DFT results

1. ordered MgBiAs0.5P0.5 (C2, No. 5): TPSS (remark: doubtful: the gap is so narrow that the bands may be inverted) hole conductivity effective mass (directional harmonic mean) 0.111 m₀